(101)-twinned MnP-type NiSi with Ni replaced by Mo at the twin boundary, solute concentration per unit boundary area: 1.98 nm⁻²
functional: r2SCAN + Landauer transport
remark: this method missed its lab check on pure metals' clean boundaries; a lower structure may exist; the solute changed the boundary's structure; what a magnetic solute adds depends strongly on the functional; the functionals differ on the solute's moment; may not be converged
solute-induced increase in specific grain boundary resistance: 0.57 fΩ m²
resistance-area product: 2.24 fΩ m²
mean electron reflectance: 58.4 %
G/A (Landauer): 0.2603 ×10¹⁵ S/m²

Sn-doped Σ5 (310)[001] symmetric tilt grain boundary in bcc W, sitting substitutionally on W positions, solute excess counted as 6.3 solute atoms per nm²
functional: LAK + Landauer transport
remark: the same calculation in r2SCAN missed its lab check on pure metals' clean boundaries; the solute changed the boundary's structure; may not be converged
solute-induced increase in specific grain boundary resistance: 2.24 fΩ m²
resistance-area product: 3.52 fΩ m²
mean electron reflectance: 73.0 %
G/A (Landauer): 0.2070 ×10¹⁵ S/m²

Ta at the Σ5(001) twist GB in fcc Cu, sitting substitutionally on Cu positions, solute excess counted as 3.13 solute atoms per nm²
functional: LAK + Landauer transport
remark: the same calculation in r2SCAN missed its lab check on pure metals' clean boundaries; may not be converged
solute-induced increase in specific grain boundary resistance: 0.859 fΩ m²
resistance-area product: 1.02 fΩ m²
mean electron reflectance: 52.8 %
G/A (Landauer): 0.5203 ×10¹⁵ S/m²

Mg at the Σ5 (310)[001] symmetric tilt grain boundary in fcc Ir, sitting substitutionally on Ir positions, solute excess counted as 1.07 solute atoms per nm²
functional: r2SCAN + Landauer transport
remark: this method missed its lab check on pure metals' clean boundaries; may not be converged
solute-induced increase in specific grain boundary resistance: -0.021 fΩ m²
resistance-area product: 0.768 fΩ m²
mean electron reflectance: 61.1 %
G/A (Landauer): 0.7954 ×10¹⁵ S/m²